compound & space group & case & functional & V/N [A^3/atom] \\
\hline
Zr2PbC MAX phase & - & - & BEEF-vdW & 19.0 \\
Ba2CuO3 & Immm & under biaxial strain of +1.2% in the (001) plane & r²SCAN & 17.3 \\
Nb6FeRh & Pm-3 & - & GGA-PBEsol & 16.2 \\
Sc2PdZn & Fm-3m & - & GGA-PBEsol & 17.8 \\
Al8As3Sb5 & R3m & at 8 GPa & PET-MAD-S 1.6 (machine-learned potential) & 24.1 \\
PdAgCuO4 & Imma & under biaxial strain of +0.5% in the (001) plane & GGA-PBEsol & 11.7 \\
ScTaP2 & P4/mmm & - & OFR2 & 16.8 \\
CaNiSi2 & P6_3/mmc & uniaxially strained by -1% along [0001] & HSE & 17.2 \\
Ca2SnPbAsP & P4mm & - & PET-OMat-S (machine-learned potential) & 28.0 \\
Na2AlH5 & P4/mmm & - & HSE & 12.2 \\
ordered Ta2.5Nb2.5Mn & Pmm2 & ordering with Pmm2 symmetry, 41% of pairs unlike & GGA-PBEsol & 16.3 \\
Fe3PtNi12 & P4/mmm & - & PET-OMat-S (machine-learned potential) & 11.3 \\